Within GW (G0W0@PBE), ScAlO3 (P3m1) (at a pressure of 10 GPa) is found to have a calculated band gap of 5.76 eV.
An isolated sheet of WMo2S4TeSe was studied in GGA-PBEsol (remark: doubtful), where its valence band maximum below the vacuum level equals 5.27 eV.